Simulation summary

According to RPBE on r2SCAN geometries, a scandium dopant on a molybdenum site (ScMo) in molybdenum hemicarbide (Pbcn, orthorhombic) (remark: not checked against measurements) has a dissolution energy of Sc with elemental bulk Sc and Mo as reference states of -0.80 eV.

According to r2SCAN, the V_N–B complex in zirconium(III) nitride (Fm-3m, cubic) (B coordinated by 6 Zr) has a Bader charge on B of -2.08 e and a B Bader volume of 14.3 Å^3.

At the HISS level, a vacancy of Ge next to interstitial H in zinc-blende SiGe (F-43m) (an ordered alloy, net spin 0 μB at charge -1 and 1 μB at charge -2) (remark: the same atoms are lower as another defect; the spin is unsure; a lower electronic state was found; other motions may carry the capture; such barriers missed their lab check, and real ones can be far lower) shows a Marcus barrier height for hole trapping at the defect with charge -2 of 0.87 eV.

At the LAK on r2SCAN geometries level, an In atom (bonded to 5 O; 3.35 Å from the defect) at interstitial H (charge -1; as H on metal; nearest metals In at 1.9 Å, In at 2.0 Å, Zn at 2.7 Å, Ga at 2.9 Å and In at 3.4 Å) in amorphous indium gallium zinc oxide with an atomic ratio of In:Ga:Zn = 3:1:1 (remark: such values missed their lab check, which had only other elements; a learned potential made the glass; usually not the lowest form at this charge) shows a quadrupole coupling constant C_Q of ¹¹⁵In of 153 MHz.

At the r2SCAN level, a carbon–tin defect pair (CO–SnGa) in beta-gallium sesquioxide (C2/m, monoclinic) (-1 charge state, on the oxygen site coordinated by 4 Ga at 1.87 to 2.07 Å and the gallium site coordinated by 6 O at 1.94 to 2.07 Å) (remark: such values missed their lab check) shows an O 1s EB(defective) − EB(pristine) in the initial-state picture for an atom 2.2 Å from the defect centre of -0.58 eV, an O 1s EB(defective) − EB(pristine) in the initial-state picture for an atom 2.3 Å from the defect centre of -0.78 eV, an O 1s EB(defective) − EB(pristine) in the initial-state picture for an atom 2.4 Å from the defect centre of -0.27 eV, an O 1s EB(defective) − EB(pristine) in the initial-state picture for an atom 2.6 Å from the defect centre of -0.23 eV, an initial-state ΔEB(O 1s) w.r.t. perfect crystal (one atom at r = 3.1 Å from defect center, 4th highest value of 4 site types at this r) of -1.07 eV and an O 1s EB(defective) − EB(pristine), initial state only, single atom, 3rd highest value of 4 kinds of site at 3.1 Å from the defect centre of -0.58 eV.

According to PBEsol, the band of the Ir-C stretch of CH3 bonded to Ir (one mode per cell) at the reacting site after the step Pt(MeCp)Me3 → Pt(MeCp)Me2* + Me* on pristine Ir(111) (cell covering 1.0 square nanometres) (remark: other bonds also changed, which the equation doesn't show; the product may have lower forms) has a mean length of the bonds involved in the stretch of 2.107 Å.

At the r2SCAN level, an As dangling bond backed by one each of Al, Ga and In, with an S atom added, near the interface of Al2O3 on As-terminated In0.5Ga0.5As(001) (site in In0.5Ga0.5As, distance to interface 2 = 0.8 Å, lower (001) face with As termination, next to Al2O3) (remark: one site in one model; a lower structure may be missing; the passivant also bonds to other atoms; a nearby site is lower; a lower state of another sort isn't counted; the same calculation in HSE06 missed its lab check) shows a thermodynamic charge transition level ε(0/-1) referenced to the In0.5Ga0.5As valence band maximum of 0.02 eV.

According to ωB97X-D3(BJ), gaseous LaCl2(NEt2)⁺ (doublet, cation of: dichloro(diethylamido)lanthanum) has a vibrational zero-point energy of 3.781 eV.

At the HSE06 on r2SCAN geometries level, a Zn atom (bonded to 4 O; 3.67 Å from the defect) (the higher in coupling of 2 such) at interstitial H (charge -1; as H on metal; nearest metals Zn at 1.7 Å, Zn at 1.9 Å, Zn at 2.0 Å, Zn at 3.1 Å and Zn at 3.4 Å) in amorphous In-Ga-Zn oxide (In:Ga:Zn = 1:3:6) (remark: such values missed their lab check; a learned potential made the glass; usually not the lowest form at this charge; includes a lasting rearrangement of the glass) shows a ⁶⁷Zn quadrupole coupling constant (C_Q) of 19.2 MHz.

At the HSE06+D3(BJ)//r2SCAN+rVV10 level, Al_4 cluster on 1L-MoSe2 (unreacted with the surface) (remark: the same calculation in r2SCAN+rVV10 missed its lab check) shows an E_upright/heaped − E_flat of 0.74 eV.

At the r2SCAN level, a scandium–scandium defect pair (ScHf–ScHf) in baddeleyite-type hafnium(IV) oxide (charge 0, atom: Sc with 6 O at 2.06 to 2.25 Å, part of the defect) shows a ground-state Bader charge of Sc of 2.10 e.

At the r2SCAN level, platinum (Fm-3m, cubic) (stretched along [111], otherwise unconstrained) (remark: a lower, probably false magnetic state was set aside) shows a smallest Christoffel matrix eigenvalue ρv² over all directions at 2.5% tensile strain of 16.4 GPa.